| compound | space group | system | method | remark | computed direct band gap [eV] | measured |
|---|---|---|---|---|---|---|
| GeSi₃ | Fmm2 | - | GFN1-xTB (tight binding) | doubtful: the gap is so narrow that the bands may be crossed or inverted | 0.273 | - |
| 3C-SiC | F-43m | - | PBE0 | - | 6.493 | smallest direct gap = 6.0 eV (cubic, 300 K) |
| HgNa₂I₄ | P4̄2m | constrained to the Ag₂HgI₄ lattice | PBEsol+D3(BJ) | - | 1.795 | - |
| Al₂InP₂As | I4̄m2 | -1.5% isotropic strain within the (001) plane | DFT (PBEsol) | - | 1.710 | - |
| cristobalite-type BPO4 | I-4 | +1.5% biaxial strain in the (100) plane | DFT (PBE) | - | 7.376 | - |
| BaSiF₆ | R3̄m | - | B3LYP | - | 10.31 | - |
| BeZnSe2 | R3m | - | DFT (PBEsol) | - | 2.232 | - |
| Ge₃Si | P3m1 | - | rSCAN | - | 0.323 | - |